Calculations on a Ga atom (bonded to 4 O; 2.52 Å from the defect) at an O vacancy holding two H (charge 0; as two H on metals; the missing O was bonded to 1 In and 2 Ga; nearest metals Ga at 1.6 Å, In at 2.2 Å, Ga at 2.5 Å, Zn at 2.9 Å and Ga at 3.6 Å) in low-density a-InGaZnO4 (ρ = 5.53 g/cm³) with HSE06 on r2SCAN geometries (remark: such values missed their lab check; a learned potential made the glass) yield a C_Q(⁷¹Ga) of 18.7 MHz.